DFT results

A neutral missing Rh atom in RuRhCoAl3 in Amm2 (24-atom host supercell, chemical potentials taken from the elemental phases) was studied in DFT (PBE) (remark: doubtful: it includes the strain energy of another functional's geometry), where its formation energy E_f equals 2.20 eV.

Within PET-OMat-S+D3(BJ) (machine-learned potential), a neutral missing S atom (site 4 of 7) in W2Mo2SeS7 in Cm (24-atom host supercell, chemical potentials taken from the elemental phases) is found to have a formation energy E_f of 3.68 eV.

A neutral S antisite on the Na site (site 2 of 2) in beta-NaS (32-atom supercell, Na-rich conditions) was studied in PET-OMat-S (machine-learned potential), where its formation energy E_f equals 4.43 eV.

Within SevenNet-l3i5 (machine-learned potential), a neutral missing O atom (site 2 of 3) in GeSi2O6 in C2 (36-atom host supercell, chemical potentials taken from the elemental phases) is found to have a formation energy E_f of 5.51 eV.

Within r2SCAN meta-GGA, a neutral Hf antisite on the Zr site in HfZr2CN2 in P-3m1 (24-atom host supercell, chemical potentials taken from the elemental phases) (remark: doubtful: it includes the strain energy of another functional's geometry) is found to have a formation energy E_f of -0.12 eV.

Within DFT (PBEsol), a neutral missing Ti atom in Ti3Sn in Pm-3m (32-atom supercell, Sn-rich conditions) is found to have a formation energy E_f of 1.19 eV.

Within vdW-DF2, a neutral Sn antisite on the Si site in SnSi3C4 in P-43m (64-atom host supercell, chemical potentials taken from the elemental phases) (remark: doubtful: it includes the strain energy of another functional's geometry) is found to have a formation energy E_f of 3.68 eV.

Within DFT-LDA, a neutral missing C atom in Al2CO in P-6m2 (32-atom host supercell, chemical potentials taken from the elemental phases) (remark: doubtful: it includes the strain energy of another functional's geometry) is found to have a formation energy E_f of 4.28 eV.

Within MACE-MPA-0 (machine-learned potential), a neutral missing B atom in BN in Fmm2 (24-atom supercell, N-rich conditions) (remark: doubtful: it includes the strain energy of another functional's geometry) is found to have a formation energy E_f of 4.40 eV.

Within SevenNet-0 (machine-learned potential), a neutral missing O atom (next to 1 Hf and 1 Zr) in Hf3ZrO8 in I-42m (24-atom host supercell, chemical potentials taken from the elemental phases) is found to have a formation energy E_f of 6.50 eV.

A neutral missing C atom in Si4C3Ge in P-43m (64-atom host supercell, chemical potentials taken from the elemental phases) was studied in DFT (PBE), where its formation energy E_f equals -0.38 eV.

A neutral native Ge interstitial in Si3Ge5 in P-43m (32-atom supercell, Si-rich conditions) was studied in DFT (PBE), where its formation energy E_f equals 3.57 eV.

A neutral missing N atom (site 5 of 6) in Sc2InAl3N6 in Amm2 (24-atom host supercell, chemical potentials taken from the elemental phases) was studied in revPBE (remark: doubtful: it includes the strain energy of another functional's geometry), where its formation energy E_f equals 2.29 eV.

Within DFT-LDA, a neutral missing Zr atom (site 1 of 2) in HfZr3O8 in I-42m (24-atom host supercell, chemical potentials taken from the elemental phases) (remark: doubtful: it includes the strain energy of another functional's geometry) is found to have a formation energy E_f of 17.57 eV.

A neutral Mo vacancy (6-fold site) in Hf2Mo2C3 in R3m (28-atom cell, from the pure elements) was studied in PET-OMat-S (machine-learned potential), where its formation energy E_f equals 4.76 eV.

A neutral missing Te atom in ZrSeTe in P3m1 (27-atom host supercell, chemical potentials taken from the elemental phases) was studied in optB88-vdW (remark: doubtful: it includes the strain energy of another functional's geometry), where its formation energy E_f equals 2.35 eV.